Calculated properties

Compound, System, Theory, Remark, Result
diffusion of the interstitial O along the coincidence interface of Si-terminated CoSi2(111) with bcc Ta(110), "coincidence lattice with 5:8 surface cells, θ = 24.7°, ε(Ta) = 0.5%, -1.5%", r2SCAN meta-GGA, this method missed its lab check; an idealized interface, "defect segregation energy, E_seg, from the CoSi2 bulk to the boundary (negative for attraction) -2.86 eV"
ligand-exchange pathway from ZrHCl3 + AlH3 to ZrH2Cl2 + AlH2Cl in the gas phase, -, collision-limit rate theory on PBE0-D3(BJ)//ωB97X-D3(BJ), "not checked against measurements; no saddle was found, and the real rate may be far lower; the pair may be trapped as a complex", "log10 k∞ at 100 °C (upper limit, k∞ in cm³ molecule⁻¹ s⁻¹) -15.5; log10 k∞ at 200 °C (upper limit, k∞ in cm³ molecule⁻¹ s⁻¹) -13.9; log10 k∞ at 300 °C (upper limit, k∞ in cm³ molecule⁻¹ s⁻¹) -12.9; log10 k∞ at 400 °C (upper limit, k∞ in cm³ molecule⁻¹ s⁻¹) -12.2"
"Bi-substituted 4H-SiC (P63mc, dopant concentration 7.6×10²⁰ cm⁻³, 1.56% of C positions)", "periodic supercell, dopant charge state q = 0, h site next to 4 Si, undoped r2SCAN cell parameters, site point group 3m, SOC not included", r2SCAN meta-GGA, "not checked against measurements; another form is close in energy, and other methods may prefer it", "Fermi-surface band velocity as a fraction of the undoped band's, corrected for folding by the dopant superlattice 0.95; unfolded-band spectral weight at kF 92 %; Bi character of the band at the Fermi surface 2.8 %; contribution of the replaced host atom to the band at the Fermi surface before doping 0.3 %"
amorphous In-Zn-O with In:Zn = 1:2, "O atom (bonded to 1 In and 3 Zn; 2.74 Å from the defect) at an O vacancy (charge +2; the missing O was bonded to 2 In and 2 Zn; nearest metals In at 2.2 Å, Zn at 2.2 Å, In at 2.3 Å, Zn at 2.8 Å and Zn at 3.4 Å)", LAK on r2SCAN geometries, "such values missed their lab check; a learned potential made the glass; the sign means little, as η is near 1", ¹⁷O quadrupolar coupling constant C_Q 1.84 MHz